Calculated properties

Compound, Symmetry, Case, Theory, Remark, Result
β-Si3N4(0001) with surface densities of 6.0 NH2/nm² and 6.0 NH/nm², -, "etch step (*N)2(*NH)SiF + FNO(g) → (*N)2SiF2 + *NH(NO) (FNO breaking the Si-N back bond (to *NH)), 1.50 nm² cell", transition-state theory on HSE06-D3(BJ)//r²SCAN+rVV10, r2SCAN+rVV10 missed its lab check on barriers; a lower path may exist, "log10 of the rate of passing over the activation barrier in s⁻¹ per available site, gas reactant at 1 Torr, 25 °C -22.1; log10 of the rate of passing over the activation barrier in s⁻¹ per available site, gas reactant at 1 Torr, 250 °C -12.6; log10 of the rate of passing over the activation barrier in s⁻¹ per available site, gas reactant at 1 Torr, 600 °C -7.4; log10 k (k in s⁻¹) at 25 °C, starting from the adsorbed state -12.3"
gas-phase dissociative electron attachment e⁻ + MeOH → CH2OH + H⁻, -, parent molecule: methanol, B2GP-PLYP-D3(BJ)//ωB97X-D3(BJ), not checked against measurements, thermodynamic threshold energy at 0 K 3.47 eV
Ru, P63/mmc, "vacancy-mediated jump of one Pt solute atom into an adjacent vacant Ru site, 2.64 Å jump with fractional vector 0.33, 0.67, 0.5", DFT (PBEsol), not checked against measurements, activation barrier for the jump 2.41 eV
4H-SiC, -, "tungsten-on-silicon substitution (W(Si)), on the quasi-cubic site of Si, net spin 1 μB at charge +1 and 2 μB at charge 0", r2SCAN meta-GGA, "such barriers missed their lab check, and real ones can be far lower", "ΔEb for electron capture, q = +1 (classical, from potential energy curves along the configuration coordinate) 0.96 eV; electron capture barrier from Marcus theory (initial charge state +1) 0.77 eV; Eb (Marcus), hole capture, q = 0 0.87 eV"
Si-Si bond cleavage in SiF3-Si(SiH3)3 (a cluster model of silicon) by OH⁻ in aqueous solution, -, "3 further explicit waters, etchant at 1 mol/L, associative path", LC-ωPBE-D3(BJ)/SMD//B3LYP-D4, "this method missed its lab check; in ωB97M-V/SMD it lies below a neighboring minimum, so is no barrier from that side", "ΔG(TS3, H transfer) vs. separated reactants at 25 °C -23.4 kJ mol⁻¹"
Ru2Si, Pnma, "free-standing [010] nanowire (d = 0.45 nm), 5 atoms per repeat, as Ru3Si2", r2SCAN meta-GGA, "magnetic here, unlike the bulk, perhaps spuriously", average change in bond distances from the unrelaxed bulk cut to the optimized geometry -3.8 %; largest center-to-center distance between atoms across the nanowire 3.0 Å
one N atom replacing O in the vicinity of the bixbyite-type In2O3(001)/amorphous Al2O3 interface, -, 0.1 Å into the bixbyite In2O3 from interface 1, HSE06 hybrid DFT, one site in one model; shallow levels aren't counted; includes a wider rearrangement of the stack, net charge of the most stable defect state at EF − EV = 0 in bixbyite In2O3 3 e; thermodynamically stable charge state q at EF = Ec of bixbyite In2O3 -1 e
tetragonal P42/nmc HfO2 co-doped with Ta on 3.12% of cation sites and N on 1.56% of anion sites, -, "stress-free, one quasi-random Hf31TaO63N cell", HSE06 hybrid DFT, "not checked against measurements; the tetragonal cell is distorted, and is tetragonal only on average", "shortest pseudocubic lattice parameter 5.070 Å; pseudocubic lattice parameter bpc, with apc ≤ bpc ≤ cpc 5.097 Å; long-axis lattice parameter of the pseudocubic cell 5.233 Å"
"initially bare monoclinic ZrO2(-111), after replacing 5.3 O per nm² by 2 F each", -, 1.33 nm² cell, HSE06//r²SCAN+rVV10, -, "vacuum-level shift ΔE_vac from the unmodified surface, with the slab-interior potential as reference 1.98 eV"
bare W(110) surface, -, "reaction [C5H14NSi]* + SiH2(NEt2)2 → NEt2* + [C5H14NSi]SiH2(NEt2)* (SiH2(NEt2)2 = bis(diethylamino)silane) at a full inhibitor layer of (dimethylamino)trimethylsilane (bound by SiMe3(NMe2) → SiC5H14N* + ½ H2; 2.0 per nm²), 1.48 nm² cell", r²SCAN+rVV10, "not checked against measurements; from a constrained structure, not a true saddle", ETS − E(separated reactants) 3.34 eV; activation barrier relative to the adsorbed state 3.98 eV
gas-phase reaction cyclo[C(CH(CH3)2)CH2CH2C(CH3)CHCH] → cyclo[C(CH(CH3)2)CHCH2C(CH3)CHCH] + H, -, -, optB88-vdW//PBE0-D3(BJ), not checked against measurements, ΔrH(298 K) 301.7 kJ mol⁻¹
alpha-Ga2O3, R-3c, Ni on Ga's site, DD-RSH-CAM, this method missed its lab check on levels, "ZPL energy for electron capture by the 0 charge state 3.64 eV; relaxation energy for electron capture in charge state 0 1.00 eV; ⟨ħω⟩ (e⁻ capture, initial q = 0) 78 meV; lower bound to the Huang-Rhys S factor for electron capture at a centre in charge state 0 13.0; classical barrier for electron capture by multiphonon emission at a center of charge 0 1.73 eV; luminescence band maximum for radiative capture of an electron by the defect with charge 0 2.64 eV"
α-cristobalite SiO2(101) with 4.9 Q³ silanols/nm², -, "surface Si atom (bonded to 3 O, and to C of the adsorbate; 1.6 Å below the adsorbate-free surface's top heavy atom) beside reacted C2H2 (turned into C2H3O (with OH from the slab, on Si)), coverage 0.61 per nm²", HSE06 ΔSCF on r²SCAN+rVV10 geometries, "its lab check passed, but had no case like this; other products may be lower", "EB(Si 2p3/2) (adsorbate-free surface E_vac = 0, calibrated to one experimental line) 108.08 eV; Si 2p3/2 binding energy shift relative to the substrate peak -0.61 eV"
the reaction Mo((CH3)3CN)2(N(CH3)2)2* → Mo((CH3)3CN)2(CH3NCH2)(N(CH3)2)* + H* on Mo(110) precovered with 1.7 N(CH3)2 per nm², -, 1.75 nm² cell, r²SCAN+rVV10//rev-vdW-DF2, the same calculation in rev-vdW-DF2 missed its lab check on clean surfaces' barriers, "reaction barrier measured from the adsorbed reactant 0.46 eV; saddle-point energy with respect to the gaseous reactant -4.19 eV; ETS(covered) − ETS(clean), both relative to the gas phase 0.64 eV"
MoI3 adsorbate on the silicon-terminated (112) face of tetragonal-phase MoSi2, -, -, RPBE//rev-vdW-DF2, the same calculation in rev-vdW-DF2 missed its lab check on binding energies, Gibbs adsorption energy within the harmonic approximation at 200 °C and 10 Pa -2.47 eV; Gibbs adsorption energy within the harmonic approximation at 300 °C and 10 Pa -2.16 eV; Gibbs adsorption energy within the harmonic approximation at 400 °C and 10 Pa -1.87 eV
reaction Sc(Me-amd)Cp2* + H* → Sc(Me-amd)(Cp)* + CpH* on Al/Sc-terminated Al3Sc(111), -, "Me-amd: N,N'-dimethylacetamidinate", harmonic transition-state theory on r²SCAN+rVV10//rev-vdW-DF2, "the same calculation in rev-vdW-DF2 missed its lab check on barriers; the path may rise further; only an estimate, as no saddle converged", "log₁₀(k1/s⁻¹), forward step, per site with θ = 1 for each adsorbed reactant, T = 200 °C -2.2; log₁₀(k1/s⁻¹), forward step, per site with θ = 1 for each adsorbed reactant, T = 300 °C 0.6; log₁₀(k1/s⁻¹), forward step, per site with θ = 1 for each adsorbed reactant, T = 400 °C 2.6; log₁₀(k_−1/s⁻¹), reverse step, per site with θ = 1 for each reacting adsorbate, T = 300 °C -0.1"
amorphous TiO2 with 4.1 OH per nm², -, "reaction O-H* + Ru(cymene)(chd) → O-Ru(chd)(cymene·H)* (Ru(cymene)(chd) = (1,3-cyclohexadiene)(p-cymene)ruthenium), 1.46 nm² cell, gas at 10 Pa", transition-state theory on r²SCAN+rVV10, this method missed its lab check on sticking probabilities; a lower path may exist; one patch of a glass that a learned potential made; with estimated vibrations, "log10 A (s⁻¹), reaction from the adsorbed state, 250 °C 11.7; log10 of the rate constant from the adsorbed state in s⁻¹ at 250 °C -2.2"
H⁺ dissociation from aqueous [WO2(HPO4)(OH)(H2O)2]⁻ to form [WO2(HPO4)(OH)2(H2O)]²⁻, -, "ligand, in any protonation state: phosphate", LC-ωPBE-D3(BJ)/SMD//B3LYP-D4 with no outer waters and a literature proton hydration energy, the same calculation in ωB97M-V/SMD missed its lab check; the method's mean absolute error on like measurements is 4.1 log units, acid dissociation constant (pKa) at 25 °C 5.5
Si, Fd-3m, "interstitial H at the 30° Shockley partial, Burgers vector 1/6⟨112⟩, line along ⟨110⟩, glide plane (111), core structure: glide set, with its core atoms paired along the line, one defect per 15.4 Å of line", r2SCAN meta-GGA, this method missed its lab check, "Eb to the dislocation (Eb > 0 attractive), EF − E_VBM = 0.14 eV 0.64 eV; Eb to the dislocation (Eb > 0 attractive), EF − E_VBM = 0.73 eV 0.68 eV"
R3m InGaZnO4 with 25% of the Zn atoms replaced by Hf (3.1×10²¹ cm⁻³), -, "crystal with Ga and Zn in separate layers, periodic array of neutral dopants, at the undoped r2SCAN lattice, no spin-orbit coupling", LAK on r²SCAN geometries, not checked against measurements; the valence band edge is ill-defined, shift on doping of the fourth-lowest level into which the valence band edge splits -0.527 eV; spectral weight of the fourth-lowest level into which the valence band edge splits 31 %
Li/Nb co-substituted wurtzite GaN with cation-site fractions of 16.7% Li and 16.7% Nb, -, "stress-free, one quasi-random Ga32Li8Nb8N48 cell", r²SCAN+rVV10, not checked against measurements, a-axis lattice constant 3.255 Å; unit-cell dimension along the c axis 5.125 Å
aq. reaction producing Ge(OH)4 + SH(GeH3) from H2O + Ge(OH)3(SGeH3), -, "undissociated molecules at 1 mol/L in pure water, no explicit solvent", LC-ωPBE-D3(BJ)/SMD//B3LYP-D4, checked against only a few measurements, ΔrG(25 °C) 4.1 kJ mol⁻¹
Ir adatom on a free-standing 1H-WSe2 monolayer containing a single top-layer Se vacancy, -, -, RPBE on r²SCAN+rVV10 geometries, the same calculation in r2SCAN+rVV10 missed its lab check, "adsorption energy at the most stable site, relative to the isolated atom (positive = bound) 4.81 eV; transition-state energy for penetration relative to the free atom -1.65 eV; ΔE_min (ref. adatom on pristine sheet) -2.97 eV; ΔETS for passing through the sheet (ref. adatom on pristine sheet) 0.20 eV"
the gas-phase reaction HfCp2Cl2 + cyclo[NHSiH2NHSiH2] → Hf(cyclo[NSiH2NHSiH2])Cp2Cl + HCl, -, second reactant: a molecular model of a silazane ring of two Si; surface modeled: silicon nitride, ωB97X-D3(BJ), a structure keeps a stray imaginary mode, activation entropy at 298 K and 1 bar relative to the separated reactants on the singlet surface -182.4 J/(mol K); ZPE correction to the singlet barrier height measured from the isolated reactants -8.4 kJ mol⁻¹
reactant complex (RC) for WF6 + SiH(NH2)3 → WHF5 + SiF(NH2)3 in the gas phase, -, singlet; second reactant: a molecular model of a hydride on nitride; surface modeled: silicon nitride, ωB97X-D3(BJ), -, d(Si–F) for the bond formed by the reaction 2.78 Å; Mayer bond index of the Si-F bond that the reaction creates 0.04
the aqueous cleavage of the Si-O bond of Si(OSiH3)(OH)2-OSiH3 (a cluster model of SiO2) by OH⁻, -, "3 further explicit waters, etchant at 1 mol/L, associative path", r²SCAN-D4/SMD//B3LYP-D4, this method missed its lab check, "free energy of activation ΔG_act (25 °C, max. rise from reactants or any prior minimum) 54.5 kJ mol⁻¹; log10 of the Eyring rate constant per bond (s⁻¹) at 25 °C and 1 M etchant 3.2"
a Ga vacancy near the interface of pseudomorphic Al0.5Ga0.5N on GaN(0001), -, "6.0 Å into the Al0.5Ga0.5N from interface 2, the N face, (000-1), of GaN against Al0.5Ga0.5N, at a site bonded to 4 N", HISS, one site in one model; the defect moves or rebonds away from this site; includes a wider rearrangement of the stack; not converged with the cell's size; the same calculation in HSE06 missed its lab check, defect effective U parameter centered on charge state +3 0.90 eV
Rh, Fm-3m, Ti solute, RPBE on r²SCAN geometries, the same calculation in r2SCAN missed its lab check on differences between solutes, "Q_vac (equilibrium, from the most stable site) 3.46 eV"
borosilicate glass with four B to 15 Si (modelled as Si30B8O72), -, "one H2 molecule, at one cell's lowest site, centred 2.95 Å from the nearest atom of the undisturbed glass, closest contact H to O 2.78 Å", r²SCAN+rVV10, not checked against measurements; the glass is a bond-switching model, "insertion energy (from the gas phase, negative when bound) -0.13 eV; change in zero-point energy on dissolution 0.05 eV"
the aqueous cleavage of the Hf-O bond of Hf(OH)3-OSi(OH)3 (a cluster model of a silicate of Hf) by water, -, "3 further explicit waters, in pure water, hydrolysis", LC-ωPBE-D3(BJ)/SMD//B3LYP-D4, "this method missed its lab check; the change with temperature is unreliable; the metal has fewer neighbors than in many solids, so may react far more easily than its film; the metal may hold too few waters; ωB97M-V's barriers on metals are below measured ones; forms with a further bridge, which can be much lower, were left out", "log₁₀(k_TST/s⁻¹) per bond (pure H₂O, 80 °C) 5.4; log₁₀(k_TST/s⁻¹) per bond (pure H₂O, 160 °C) 6.6"
gaseous Ta(NtBu)H⁻, -, "doublet, anion of: (tert-butylimido)hydridotantalum", ωB97M-V//ωB97X-D3(BJ), -, quartet-state electronic energy with respect to the doublet state 0.40 eV
gaseous Te(iPr), -, name: isopropyltellurium, ωB97X-D3(BJ), a structure keeps a stray imaginary mode, ZPE correction 2.538 eV